Computed values

dissociative electron capture by gaseous YOBr to give YO⁻ and atomic bromine; ωB97M-V//ωB97X-D3(BJ) (remark: not checked against measurements); thermochemical threshold energy at 0 K: 2.80 eV
reaction SnCl$_2$(NH$_2$)$_2$(g) + e⁻ → SnCl$_2$(NH$_2$)⁻(g) + NH$_2$(g); r2SCAN-D4//ωB97X-D3(BJ) (remark: not checked against measurements); thermochemical threshold energy at 0 K: -0.50 eV
gas-phase dissociative ionization e⁻ + AlH2(NMe2) → AlH(NMe2) + H⁺ + 2 e⁻; ωB97M-V//ωB97X-D3(BJ) (remark: not checked against measurements); thermochemical threshold energy at 0 K: 17.19 eV
electron-impact fragmentation of MoH$_2$ gas into the cation MoH⁺ and the atomic anion H⁻; CCSD(T)//ωB97X-D3(BJ) (remark: not checked against measurements); thermochemical threshold energy at 0 K: 9.31 eV
gas-phase electron-impact dissociative ionization C$_4$H$_2$ + e⁻ → H⁺ + CHCCC + 2e⁻, parent molecule: butadiyne; PBE0-D3(BJ)//ωB97X-D3(BJ); thermochemical threshold energy at 0 K: 19.11 eV
Br⁻ production by DEA to gas-phase GeClBr$_3$ with GeClBr$_2$ as the neutral fragment; ωB97M-V//ωB97X-D3(BJ) (remark: not checked against measurements); thermochemical threshold energy at 0 K: -0.22 eV
gas-phase dissociative ionization e⁻ + Zr(OMe)4(CO) → Zr(OMe)4 + CO⁺ + 2 e⁻; r2SCAN-D4//ωB97X-D3(BJ) (remark: not checked against measurements); thermochemical threshold energy at 0 K: 13.95 eV
Br⁻ production by DEA to gas-phase CrBr$_4$ with CrBr$_3$ as the neutral fragment; ωB97M-V//ωB97X-D3(BJ) (remark: not checked against measurements; unsure, as CCSD(T) disagrees); thermochemical threshold energy at 0 K: -1.63 eV
gas-phase electron-impact dissociative ionization e + RuI(CO) → Ru(CO)⁺ + I + 2e; r2SCAN-D4//ωB97X-D3(BJ) (remark: not checked against measurements; a ground state's spin is unsure); thermochemical threshold energy at 0 K: 10.27 eV
gas-phase dissociative electron attachment e⁻ + nPrSH → CH2CH2SH⁻ (as loosely held pieces) + CH3, parent molecule: 1-propanethiol; r2SCAN-D4//ωB97X-D3(BJ) (remark: not checked against measurements); thermochemical threshold energy at 0 K: 1.57 eV
electron-impact fragmentation of SeH(SH) gas into the cation Se(SH)⁺ and the atomic anion H⁻; ωB97M-V//ωB97X-D3(BJ) (remark: not checked against measurements; a ground state's spin is unsure); thermochemical threshold energy at 0 K: 11.15 eV
gas-phase ion-pair formation e⁻ + RhMeCl2 → RhCl2⁻ + CH3⁺ + e⁻; ωB97M-V//ωB97X-D3(BJ) (remark: not checked against measurements; a ground state's spin is unsure); thermochemical threshold energy at 0 K: 8.21 eV
CH$_3$CCH$_2$⁺ + F + 2e⁻ channel in electron ionization of gas-phase CH$_3$CF=CH$_2$, parent molecule: 2-fluoropropene; ωB97M-V//ωB97X-D3(BJ); thermochemical threshold energy at 0 K: 12.72 eV
the gas-phase dissociative electron attachment e⁻ + BH3(PH3) → BH2(PH3)⁻ (rearranged) + H; r2SCAN-D4//ωB97X-D3(BJ) (remark: not checked against measurements); thermochemical threshold energy at 0 K: 1.02 eV
gas-phase ion-pair formation e⁻ + GaMe3(NHMe2) → GaMe2(NHMe2)⁺ + CH3⁻ + e⁻; B2GP-PLYP-D3(BJ)//ωB97X-D3(BJ) (remark: not checked against measurements); thermochemical threshold energy at 0 K: 8.05 eV
gas-phase ion-pair formation e⁻ + GaH2Me → GaHMe⁺ + H⁻ + e⁻; CCSD(T)//ωB97X-D3(BJ) (remark: not checked against measurements); thermochemical threshold energy at 0 K: 9.17 eV
gas-phase electron-impact dissociative ionization OsO$_3$F + e⁻ → F⁺ + OsO$_3$ + 2e⁻; PBE0-D3(BJ)//ωB97X-D3(BJ) (remark: not checked against measurements); thermochemical threshold energy at 0 K: 20.20 eV
dissociative electron ionisation of an isolated ReBr molecule into Re⁺, neutral Br and 2 outgoing electrons; PBE0-D3(BJ)//ωB97X-D3(BJ) (remark: not checked against measurements; a ground state's spin is unsure); thermochemical threshold energy at 0 K: 10.39 eV
the gas-phase dissociative ionization e⁻ + SeH(vinyl) → SeH⁺ + C2H3 + 2 e⁻; ωB97M-V//ωB97X-D3(BJ) (remark: not checked against measurements); thermochemical threshold energy at 0 K: 12.83 eV
gas-phase dissociative ionization e⁻ + W(O)Me2 → W(O)Me⁺ + CH3 + 2 e⁻; r2SCAN-D4//ωB97X-D3(BJ) (remark: not checked against measurements; a ground state's spin is unsure); thermochemical threshold energy at 0 K: 10.62 eV
gas-phase dissociative ionization e⁻ + AsCl2(NEtMe) → AsCl(NEtMe)⁺ + Cl + 2 e⁻; ωB97M-V//ωB97X-D3(BJ) (remark: not checked against measurements); thermochemical threshold energy at 0 K: 10.06 eV
gas-phase dissociative ionization e⁻ + SiMe3(NiPr2) → SiMe3 + NiPr2⁺ (rearranged) + 2 e⁻; ωB97M-V//ωB97X-D3(BJ) (remark: not checked against measurements); thermochemical threshold energy at 0 K: 9.13 eV
reaction Ru(PF$_3$)$_3$(g) + e⁻ → Ru(PF$_3$)$_2$⁻(g) + PF$_3$(g); PBE0-D3(BJ)//ωB97X-D3(BJ) (remark: not checked against measurements; a ground state's spin is unsure); thermochemical threshold energy at 0 K: -0.21 eV
gas-phase dissociative electron attachment e⁻ + Al(iBu) → Al + iBu⁻; r2SCAN-D4//ωB97X-D3(BJ) (remark: not checked against measurements); thermochemical threshold energy at 0 K: 2.63 eV
gas-phase electron-impact dissociative ionization CoFCl$_2$ + e⁻ → F⁺ + CoCl$_2$ + 2e⁻; CCSD(T)//ωB97X-D3(BJ) (remark: not checked against measurements); thermochemical threshold energy at 0 K: 20.22 eV
reaction Si(SiH$_3$)Cl$_3$(g) + e⁻ → SiCl$_3$⁺(g) + SiH$_3$(g) + 2e⁻; ωB97M-V//ωB97X-D3(BJ) (remark: not checked against measurements); thermochemical threshold energy at 0 K: 11.11 eV
gas-phase dissociative ionization e⁻ + Al(tBu) → Al⁺ + tBu + 2 e⁻; PBE0-D3(BJ)//ωB97X-D3(BJ) (remark: not checked against measurements); thermochemical threshold energy at 0 K: 8.38 eV
the gas-phase dissociative electron attachment e⁻ + PdCl → Pd⁻ + Cl; PBE0-D3(BJ)//ωB97X-D3(BJ) (remark: not checked against measurements); thermochemical threshold energy at 0 K: 2.40 eV
O⁻ production by DEA to gas-phase TiOBr with TiBr as the neutral fragment; B2GP-PLYP-D3(BJ)//ωB97X-D3(BJ) (remark: not checked against measurements); thermochemical threshold energy at 0 K: 5.82 eV
the gas-phase ion-pair formation e⁻ + Mo(EtCp)(CO) → Mo(CO)⁺ + EtCp⁻ + e⁻; ωB97M-V//ωB97X-D3(BJ) (remark: not checked against measurements); thermochemical threshold energy at 0 K: 8.60 eV
electron-impact fragmentation of CuCl(CO) gas into the cation Cu(CO)⁺ and the atomic anion Cl⁻; B2GP-PLYP-D3(BJ)//ωB97X-D3(BJ) (remark: not checked against measurements); thermochemical threshold energy at 0 K: 8.17 eV
gas-phase dissociative ionization e⁻ + tBuNHNH2 → (CH3)3CNNH2 + H⁺ + 2 e⁻, parent molecule: tert-butylhydrazine; ωB97M-V//ωB97X-D3(BJ); thermochemical threshold energy at 0 K: 16.82 eV